Computed values

[PBEsol+DMFT] SiTiZr [P4/nmm], (100) surface, 3.8 Å thick layer: calculated band gap = 0.00 eV
[rVV10] Ga2In2S3Se3 [Cm], neutral gallium self-interstitial, 30-atom supercell, referenced to the pure elements: E_form = -0.41 eV
[HSE06] Pd8AuIn2 [C2/m], (001) surface, 18.1 Å film (remark: doubtful: it includes the strain energy of another functional's geometry): surface energy σ = 1.40 J/m^2
[r2SCAN-L] GaInS2 [I4/mcm], neutral sulfur vacancy, supercell size: 32 atoms: DOS near E_F (about ±0.4 eV) = 0.106 states/eV per atom